Formula & Case & Method & Remark & Result \\
\hline
InGaZnO4 (R3m) with W on 4% of the Ga sites (4.9×10²⁰ cm⁻³) & crystal with Ga and Zn in separate layers, periodic array of neutral dopants, at the undoped r2SCAN lattice, site symmetry 3m, no spin-orbit coupling & LAK on r²SCAN geometries & the same calculation in HSE06 missed its lab check; another form is close in energy, and other methods may prefer it & Fermi level position with respect to the valence band edge (EF − Ev) 2.756 eV; upward shift of the absorption onset energy 0.778 eV; electron optical mass 0.364 mₑ; unscreened plasma frequency 1.36 eV \\
GaSb (F-43m) with Se on 3.12% of the Sb sites (5.5×10²⁰ cm⁻³) & periodic array of neutral dopants, at the undoped r2SCAN+rVV10 lattice, no spin-orbit coupling & LAK on r²SCAN geometries & the same calculation in HSE06 missed its lab check; the Fermi level is uncertain; the sampled k-points may miss some valleys & Fermi level position with respect to the valence band edge (EF − Ev) 1.092 eV; upward shift of the absorption onset energy 0.367 eV \\
P-site-doped AlP (F-43m) with 3.8×10²⁰ S atoms per cm³ (1.56% of that sublattice) & periodic dopants in charge state q = 0, undoped lattice parameters from r2SCAN, w/o SOC & LAK on r²SCAN geometries & the same calculation in HSE06 missed its lab check & Fermi level position with respect to the valence band edge (EF − Ev) 2.599 eV; electron optical mass 0.419 mₑ; unscreened plasma frequency 1.12 eV \\
P-site-doped AlP (F-43m) with 3.8×10²⁰ Te atoms per cm³ (1.56% of that sublattice) & periodic dopants in charge state q = 0, undoped lattice parameters from r2SCAN, w/o SOC & TASK on r²SCAN geometries & the same calculation in HSE06 missed its lab check & Fermi level position with respect to the valence band edge (EF − Ev) 2.683 eV; electron optical mass 0.367 mₑ; unscreened plasma frequency 1.19 eV \\
MgZnO2 (Pmc21) with Ta on 6.25% of the Mg sites (1.3×10²¹ cm⁻³) & ordered alloy, periodic array of neutral dopants, at the undoped r2SCAN lattice, site symmetry 1, no spin-orbit coupling & TASK on r²SCAN geometries & the same calculation in HSE06 missed its lab check; another form is close in energy, and other methods may prefer it & Fermi level position with respect to the valence band edge (EF − Ev) 4.756 eV; upward shift of the absorption onset energy 0.989 eV; electron optical mass 0.701 mₑ; unscreened plasma frequency 1.61 eV \\
hexagonal ZnO (P63mc) with Mo substituting for 6.25% of the Zn atoms (2.6×10²¹ cm⁻³) & neutral-dopant supercell, cell held at the pristine r2SCAN lattice, mirror-only site symmetry, spin-orbit coupling omitted & HSE06 on r²SCAN geometries & this method missed its lab check; another form is close in energy, and other methods may prefer it; the Fermi level is uncertain & Fermi level position with respect to the valence band edge (EF − Ev) 3.989 eV; upward shift of the absorption onset energy 1.689 eV \\
ZnSe (F-43m) with Al on 1.56% of the Zn sites (3.4×10²⁰ cm⁻³) & periodic array of neutral dopants, at the undoped r2SCAN lattice, no spin-orbit coupling & LAK on r²SCAN geometries & the same calculation in HSE06 missed its lab check & Fermi level position with respect to the valence band edge (EF − Ev) 3.106 eV; upward shift of the absorption onset energy 0.858 eV; electron optical mass 0.314 mₑ; unscreened plasma frequency 1.23 eV \\
AlSb (F-43m) with a substitutional selenium concentration of 1.1×10²¹ cm⁻³ (6.25% of the antimony sublattice) & periodic dopant array, charge state q = 0, cell fixed to the undoped r2SCAN+rVV10 lattice, no SOC & TASK on r²SCAN geometries & the same calculation in HSE06 missed its lab check; the sampled k-points may miss some valleys & Fermi level position with respect to the valence band edge (EF − Ev) 2.261 eV \\